Calculated properties

[transition-state theory with Eckart tunneling on CCSD(T)//ωB97X-D3(BJ)] gas-phase formation of Nb(HCOO)(CH3)3Cl and HCl from Nb(CH3)3Cl2 and HCOOH by protonolysis (remark: the same calculation in ωB97M-V missed its lab check on rates; its basis overbinds saddles with such heavy atoms, so the barrier is probably too low): log10 of the high-pressure-limit rate constant (cm³ molecule⁻¹ s⁻¹) at 100 °C = -16.6, log10 of the high-pressure-limit rate constant (cm³ molecule⁻¹ s⁻¹) at 200 °C = -16.2, log10 of the high-pressure-limit rate constant (cm³ molecule⁻¹ s⁻¹) at 300 °C = -15.9, log10 of the high-pressure-limit rate constant (cm³ molecule⁻¹ s⁻¹) at 400 °C = -15.7
[transition-state theory with Eckart tunneling on CCSD(T)//ωB97X-D3(BJ)] ligand-exchange pathway from SiH3I + AlH3 to SiH4 + AlH2I in the gas phase (remark: not checked against measurements; its basis overbinds saddles with such heavy atoms, so the barrier is probably too low): log10 of the high-pressure-limit rate constant (cm³ molecule⁻¹ s⁻¹) at 100 °C = -14.5, log10 of the high-pressure-limit rate constant (cm³ molecule⁻¹ s⁻¹) at 200 °C = -14.0, log10 of the high-pressure-limit rate constant (cm³ molecule⁻¹ s⁻¹) at 300 °C = -13.7, log10 of the high-pressure-limit rate constant (cm³ molecule⁻¹ s⁻¹) at 400 °C = -13.5